| compound | space group | theory | shear modulus [GPa] | Young's modulus [GPa] |
|---|---|---|---|---|
| Ti3Ge | I4/mmm, #139 | r²SCAN | 67 | 170 |
| Ni4Zn3Te | P4/nmm, #129 | r²SCAN | 32 | 79 |
| Mn8Si3Sb3 | Fmm2, #42 | r²SCAN | 40 | 95 |
| MgZnGe2AsP3 | P1, #1 | r2SCAN+rVV10 | 41 | 103 |